{"formula": "Cl at the asymmetric 82° grain boundary (-1 3 -2)/(-1 0 1) in C54 TiSi2", "case": "lowest arrangement found, 4.97 solute atoms per nm², with a the shortest axis and c the longest", "xc": "r²SCAN", "remark": "not checked against measurements; the solute changed the boundary's structure; counted from an added atom in the bulk, though it's lower there on a host's site; a lower structure may exist", "segregation energy from an interstitial site in bulk TiSi2 (negative if bound) (mean per solute atom) [eV]": -3.76}